Mn cluster with 4 atoms on Al(111), lowest-energy 3D or upright configuration | r²SCAN+rVV10 | shortest Mn-Mn internuclear distance in the cluster 2.53 Å | shortest distance to a surface Al atom 2.50 Å | Σm_Hirshfeld over the cluster atoms (spin only) 1.3 μ_B | adhesion energy from a single-point free-cluster reference at the supported geometry (positive if bound) 5.77 eV